First-principles data

Formula; Space group; Case; Theory; Theoretical VBM–CBM gap [eV]
intermetallic Pd2In3; P-3m1, no. 164; +2.4% biaxial strain in the (0001) plane; LDA; 0.00
H4I2NiO2; Pmna, no. 53; at 2.5 GPa; HSE; 2.11
As3O10Sn2; Cm, no. 8; on the lattice of Sn2P3O10; HSE; 0.00
tantalum cobalt silicide TaCoSi; R-3m, no. 166; -; HSE; 0.58